Zn3Mg2Se4Te [R3m], Va_Mg^0 (next to 1 Se and 3 Te), 40-atom cell by BEEF-vdW (remark: doubtful) => calculated widest gap near the Fermi level 0.695 eV
Al3Sc4N7 [C2/m] by r²SCAN+rVV10 => calculated widest gap near the Fermi level 1.048 eV, calculated gap between filled and empty levels 1.048 eV